{"formula": "Ni2SiGe", "sg": "Pmc21", "case": "(0 1 0) slab, 17.3 Å slab", "xc": "r²SCAN", "remark": "doubtful: it includes the strain energy of another functional's geometry", "E_surf [J m-2]": 2.18}
{"formula": "ferroelectric orthorhombic zirconium(IV) oxide", "case": "(0 1 0) slab, 15.2 Å slab", "xc": "DFT-LDA", "remark": "doubtful: it includes the strain energy of another functional's geometry", "E_surf [J m-2]": 2.12, "measured": "ZrO2 (amorphous): mean surface energy 0.7 J/m² (surface enthalpy, derived from experimental data)"}
{"formula": "InGaAsP", "sg": "P3m1", "case": "(11-20) surface, 4.1 Å film", "xc": "GGA-PBE", "E_surf [J m-2]": 0.41}
{"formula": "CsTlP2S6", "sg": "Imm2", "case": "(100) surface, 10.6 Å film", "xc": "PET-OMat-S (machine-learned potential)", "E_surf [J m-2]": 0.06}
{"formula": "KAuS", "sg": "Cmcm", "case": "(1 0 0) slab, 15.7 Å slab", "xc": "GGA-PBEsol", "E_surf [J m-2]": 0.21}
{"formula": "Ag4Te3", "sg": "R-3m", "case": "(10-11) slab, 7.2 Å slab", "xc": "GGA-PBEsol", "E_surf [J m-2]": 0.25}
{"formula": "Rh2O3(II)-type diindium trioxide", "case": "(1 0 0) slab, 12.0 Å slab", "xc": "GGA-PBEsol", "E_surf [J m-2]": 1.16}
{"formula": "NaPtInPb", "sg": "F-43m", "case": "(110) surface, 9.7 Å film", "xc": "GGA-PBEsol", "E_surf [J m-2]": 0.23}
{"formula": "Cs2FI", "sg": "P4/mbm", "case": "(100) surface, 8.7 Å film", "xc": "PET-MAD-S 1.6 (machine-learned potential)", "E_surf [J m-2]": 0.14}
{"formula": "zirconium(IV) silicate", "sg": "I41/amd", "case": "(1 1 0) slab, 7.0 Å slab", "xc": "PET-OMAD-S (machine-learned potential)", "E_surf [J m-2]": 1.28}
{"formula": "α-Zr", "sg": "P63/mmc", "case": "(11-20) surface, 9.7 Å film", "xc": "PET-OMAD-S (machine-learned potential)", "E_surf [J m-2]": 1.78, "measured": "Zr (α (hcp), P63/mmc): mean surface energy 1.9 J/m²"}
{"formula": "Ti3Sn2Sb2", "sg": "C2/m", "case": "(001) surface, 5.4 Å film", "xc": "GGA-PBEsol", "E_surf [J m-2]": 0.72}
{"formula": "TiMg", "sg": "Pm-3m", "case": "(1 1 0) slab, 11.8 Å slab", "xc": "GGA-PBE", "remark": "doubtful: it includes the strain energy of another functional's geometry", "E_surf [J m-2]": 1.42}
{"formula": "Ti2CN", "sg": "R-3m", "case": "(11-20) slab, 9.0 Å slab", "xc": "WC", "remark": "doubtful: it includes the strain energy of another functional's geometry", "E_surf [J m-2]": 3.63}
{"formula": "NbMo", "sg": "Cmmm", "case": "(100) surface, 4.8 Å film", "xc": "AM05", "remark": "doubtful: it includes the strain energy of another functional's geometry", "E_surf [J m-2]": 3.37}
{"formula": "Ta3CN2", "sg": "Amm2", "case": "(0 1 0) slab, 18.5 Å slab", "xc": "PET-OMAD-S (machine-learned potential)", "E_surf [J m-2]": 3.18}